Simulation summary

formula & system & method & remark & result \\
\hline
interstitially incorporated O2 molecule in amorphous indium-gallium oxide (In:Ga molar ratio of 1:1) & charge -1, as a superoxide ion, with O bonded to In at 2.23 Å, and O bonded to In at 2.33 Å, In at 2.35 Å & DFT-r2SCAN & a learned potential made the glass & O–O bond length 1.327 Å; highest harmonic wavenumber of the defect with the host atoms frozen 1141 1/cm; avg. Bader charge per atom of that O -0.43 e \\
clean (0001) facet of Ru & reaction CoCp(CO)2 → Co(C5H5)(CO)* + CO* (CoCp(CO)2 = dicarbonyl(cyclopentadienyl)cobalt) at a full inhibitor layer of aniline (bound by aniline → C6H6N* + ½ H2; 1.9 per nm²), less one molecule per cell,, at a gas pressure of 10 Pa, in a 1.57 nm² simulation cell & transition-state theory on r2SCAN+rVV10 & not checked against measurements; the product can fall back, so it assumes a further step that takes 1 s; with estimated vibrations & log10 of the net rate per site in s⁻¹ at 150 °C, ignoring competing reactions 3.6; log10 of the net rate per site in s⁻¹ at 250 °C, ignoring competing reactions 3.0; log10 of the net rate per site in s⁻¹ at 350 °C, ignoring competing reactions 2.5 \\
carbon interstitial at the Σ75 asymmetric grain boundary (3 -4 0)/(2 -11 10) in face-centered cubic iridium, misorientation angle 52.2° & MLIP stability rank 1/160 (rank 1 most stable), solute coverage 0.9 atoms/nm² & DFT-r2SCAN & - & nearest-neighbor C-Ir distance (shortest) 1.95 Å; Bader partial charge on the C solute -0.62 e; Voronoi volume of the C solute 10.5 Å3 \\
gaseous toluene & C atom (bonded to H and 2 C; the 3rd highest in binding energy of 3 such; one of 2 alike), molecule in vacuo & r2SCAN+rVV10 & - & C–H bond length 1.08 Å; bond distance R(C–C) 1.39 Å \\